Computed values

[HISS] rhombohedral BaIrCu2 (space group #166): computed band gap = 0.00 eV
[HSE06] tetragonal In2Al3As4Bi (space group #119): computed band gap = 0.90 eV